Calculated properties

1. Si: silicon with 2 O and 1 Si added, structure cc02be: r2SCAN energy relative to the starting structure -0.79 eV